Simulation summary

compound	space group	system	functional	result
cubic perovskite KGeI3	-	-	LDA	Voigt–Reuss–Hill shear modulus 12.95 GPa; Hill-averaged Young's modulus 32.95 GPa; C11 56.44 GPa; C12 7.89 GPa; C44 8.27 GPa
MgCd2S3	P63mc	-	PET-OMAD-S+D3(BJ) (machine-learned potential)	Voigt–Reuss–Hill shear modulus 15.22 GPa; Hill-averaged Young's modulus 42.27 GPa; C11 84.65 GPa; C12 56.87 GPa; C13 47.81 GPa; C33 92.87 GPa
CdZn2S3	P3m1	using the CdZn2Se3 cell parameters	SevenNet-l3i5 (machine-learned potential)	Voigt–Reuss–Hill shear modulus 21.16 GPa; Hill-averaged Young's modulus 50.92 GPa; C11 56.35 GPa; C12 15.26 GPa; C13 10.67 GPa; C33 71.88 GPa
Sn2ZnTe3	P-3m1	-	PET-MAD-S 1.6 (machine-learned potential)	Voigt–Reuss–Hill shear modulus 15.65 GPa; Hill-averaged Young's modulus 41.90 GPa; C11 59.23 GPa; C12 37.95 GPa; C13 31.18 GPa; C33 70.77 GPa